Computed values

crystal  symmetry  case  functional  remark  result
AgNaSn₂Br₆  R3  -  DFT (PBEsol)  without LO-TO splitting  top optical phonon 159 cm⁻¹
PtAg3  Pm-3m  +3% uniaxial strain along [111]  HSE06 hybrid DFT  doubtful: differences from other cells or methods may come from unequal k-meshes, smearings or other settings; without LO-TO splitting  top optical phonon 173 cm⁻¹
Hf₄AlAsN₂  P6̄m2  -  DFT-LDA  doubtful: it includes the strain energy of another functional's geometry  energy of formation -1.52 eV per atom
Mg₆S₅Te  Cm  -  r2SCAN meta-GGA  -  calculated smallest direct gap 2.389 eV
Hf₃ZrC₄  Pm3̄m  -  LAK  -  volume 12.8 Å³ per atom
B₂NAs  P4̄m2  +0.8% uniaxial strain along [001]  CAM-B3LYP  -  calculated smallest direct gap 3.885 eV
Zn₂InNO₂  Cmc2₁  -  HSE06 hybrid DFT  -  calculated band gap 1.69 eV
SrNb₂Cu₂  I4/mmm  -  HSE06 hybrid DFT  without LO-TO splitting  top optical phonon 188 cm⁻¹
In₄P₃Bi  P4̄3m  -  r2SCANh  -  calculated smallest direct gap 0.336 eV
MgTlInSnS₄  I222  -  HSE06 hybrid DFT  -  volume 25.7 Å³ per atom
Co2PdPt5  I4/mmm  +1.2% uniaxial strain along [001]  r2SCAN+rVV10  -  net moment 0.77 μB per atom
LaTiCu₂Ga  I4̄m2  -  HSE06 hybrid DFT  -  calculated band gap 0.00 eV
Mg₃CdZn₄Se₈  P3m1  -  DFT (PBEsol)  -  hole mass (harmonic mean over directions) 0.395 m_e; shear modulus (Hill average) 19.83 GPa; Young's modulus (Hill average) 53.14 GPa; elastic constant C11 83.45 GPa; elastic constant C12 43.45 GPa
Rh₂IrSb  I4/mmm  on the lattice of Rh2CoSb  HISS  -  calculated band gap 0.00 eV
NiInCu₂  I4̄m2  -  DFT (PBEsol)  -  density of states within about 0.2 eV of the Fermi level 0.456 states/eV per atom; mean Fermi velocity 7.089 10⁵ m/s; shear modulus (Hill average) 41.27 GPa; Young's modulus (Hill average) 113.4 GPa; elastic constant C11 181.4 GPa; elastic constant C12 123.8 GPa
Ta₂AgPt₅  P4/mmm  -  SevenNet-0 (machine-learned potential)  without LO-TO splitting  top optical phonon 170 cm⁻¹